Computed values

Formula	Space group	Method	ΔE (vs. P6422 phase) [meV atom⁻¹]
VSi2	Fm-3m	SevenNet-l3i5 (machine-learned potential)	506.4